Simulation summary

With HSE06, we obtain for Zr2HfCl6 in Cm a computed bandgap energy of 1.41 eV.
With r2SCAN, we obtain for a neutral Ni vacancy (V_{Ni}) in Pd3Ni3Ti2 in P6_3/mmc (Ni-rich chemical potentials) an E_form of 1.86 eV.
Calculations on ThAlF7 in P2_12_12_1 with r2SCAN yield a net magnetization of 0.00 μ_B/atom.
With r2SCAN, we obtain for LiAuIn3Pb in Cmcm a B_0 of 46 GPa.
Calculations on CuIn11W12O48 in Fmmm with r²SCAN+U (remark: the magnetic order is undecided) yield a max. atomic moment of 0.45 Bohr magnetons, a μ_0M_s of 0.13 T and an energy advantage of parallel spin alignment over the best alternative arrangement of -1 meV per magnetic atom.
With r2SCAN, we obtain for AlGeTe in R-3m (temperature: 300, carriers: holes, doping: 19) an optical dielectric constant (AMSET input) of 8.9.
With r2SCAN, we obtain for ordered Ba0.5Sr0.5PtO3 in P31m a volume per atom of 14.8 Å3/atom.
Calculations on Zn2BeTe3 in Cmc21 with r²SCAN+rVV10 yield a net magnetization of 0.00 μ_B/atom.
Calculations on Cr5Bi2O18 in C2 with r²SCAN+rVV10 yield an E_exf of 17.4 meV Å⁻².
Calculations on WRe5Ga6Si6 in Cmm2 with r2SCAN yield a net magnetization of 0.00 μ_B/atom.
Calculations on Al2CO in Pna2_1 with r2SCAN yield a net magnetization of 0.00 μ_B/atom.
With r2SCAN, we obtain for W2PbSrO8 in I-4 an enthalpy of formation of -2.49 eV/atom.
Calculations on Rh6Y2Si in Fm-3m with r2SCAN yield a mass density of 9.26 g/cm3, an energy above the lowest-energy combination of other phases of 2 meV per atom, an E_coh per atom of 5.85 eV/atom and a DOS(E_F) of 0.80 per eV per atom.
Calculations on Ti2YCsO6 in P4/mmm with r²SCAN+rVV10 yield a B_0 of 89 GPa.
Calculations on the (11-20) face of Zn6IrRu in P-3m1 with r2SCAN yield an electron work function of 4.40 eV.
Calculations on TaSc4N4 in P3m1 with r2SCAN yield a B_0 of 201 GPa.